Simulation summary

Calculations on O diffusion along the Σ9 (221)[1$\bar{1}$0] symmetric tilt grain boundary in bcc W with r²SCAN (remark: this method missed its lab check) yield a segregation energy referenced to the solute's lowest-energy site in bulk W (negative values favor segregation) of -3.53 eV.